Simulation summary

At the r2SCAN+rVV10 level, a free-standing (01-11) film of 6 cation layers cut from hexagonal (P-3m1) La2O3 (indexed on a 3.9 × 3.9 × 6.1 Å cell, 2×1 cell, with 3 H2O taken up on each face per 55 Å² cell) (remark: not checked against measurements) shows an energy relative to the bulk hexagonal (P-3m1) phase and free H2O at 0 K of -92.6 meV per cation.